Computed values

VMoPt4Si6 in Pm, neutral Si vacancy (site 4 of 6), simulation box of 24 atoms
functional: DFT (PBEsol)
density of states N(E) averaged over approximately E_F ± 0.4 eV: 0.433 states/eV per atom